Within PBEsol on HSE06 geometries, Zn on Al's site next to interstitial H in wurtzite AlN [P63mc] (charge +1, spin 1/2, about Cs symmetry, nucleus: N with 4 Al at 1.89 to 1.91 Å, 2.98 Å from the atom with the most spin, mean of 2 alike) is found to have an isotropic part of the nitrogen-14 hyperfine tensor of 0.90 MHz, a dipolar hyperfine coupling T of ¹⁴N (A∥ = A_iso + 2T) of 2.42 MHz, a ¹⁴N quadrupole coupling constant e²qQ/h of 0.29 MHz and a spin-up minus spin-down electron count in the atom's Voronoi cell of 0.046 electrons.